First-principles data

| formula | space group | theory | theoretical energy gap including spin-orbit interaction [eV] |
|---|---|---|---|
| AgSc2InTe4 | Cmcm | r²SCAN+rVV10 | 0.00 |
| CuHTe | P-1 | HSE06 hybrid DFT | 0.00 |
| Ag5Au7 | C2/m | r2SCAN meta-GGA | 0.00 |
| Cs4CaCd3Cl12 | Im-3m | HSE06 hybrid DFT | 4.10 |